Computed values

1. bare monoclinic ZrO2(-111), reaction Zr(acnac)* + Hacnac(g) → Zr(acnac)2* + H* (on O) (acnac = 4-iminopent-2-en-2-olate) at a top Zr atom (originally bonded to 6 O), 1.33 nm² cell: HSE06-D3(BJ)//r2SCAN+rVV10 (remark: not checked against measurements; a state may be metastable) reaction energy ΔE for taking up the ligand -1.58 eV
2. (01-12) GaF3 with one additional GaF3 unit, reaction GaI* + F* + SiI4(g) → GaI2* + SiFI3(g) at the added Ga atom (originally bonded to 6 F), 2.01 nm² supercell: RPBE//r2SCAN+rVV10 (remark: not checked against measurements) reaction energy ΔE for taking up the ligand -0.73 eV
3. fluorinated α-phase Al2O3(0001) with 10.2 F per square nanometre, reaction Al(HCOO)* + F* + HCOOH(g) → Al(HCOO)2* + HF(g) at a top Al atom (originally bonded to 3 F and 3 O), surface: rebuilt, cell area: 1.37 nm²: rev-vdW-DF2//r2SCAN+rVV10 (remark: not checked against measurements; the surface has many rebuilt forms, and lower ones may exist) reaction energy ΔE for taking up the ligand -0.22 eV